Computed values

## orthorhombic Sn₂ZrO₆ in Pnnm, orthorhombic
the study of doping limits (r2SCAN, against HSE06's band edges) results
p-type doping limit above the VBM: 0.87 eV
n-type doping limit below the CBM: -1.11 eV

## monoclinic Rb₂GeBr₄ in P2₁/m, monoclinic, (1 1 1̄) surface plane
r²SCAN results
E_surf: 0.11 J m⁻²

## LiBS2 in I-42d
HSE06 results
formation energy from the elements: -0.89 eV/atom

## rhombohedral HfCa₃P₂Se₂ in R3̄m, rhombohedral
r2SCAN+rVV10 results
average volume per atom: 23.0 Å3/atom